First-principles data

BiSbSe2Te (R3m) | r²SCAN+rVV10 | hole mass (harmonic mean over directions): 0.301 m_e
GeCrTe3 (R-3), sheet, number of layers: 1 | LDA | electron affinity: 4.87 eV
CrNbC2 (P-6m2), (11-20) surface, 8.7 Å film | PBE (remark: doubtful) | surface energy: 2.61 J/m2
delta-Al3Ni2, neutral Ni monovacancy, 30-atom simulation cell, Ni-rich chemical potentials | PBE | defect formation energy: 2.01 eV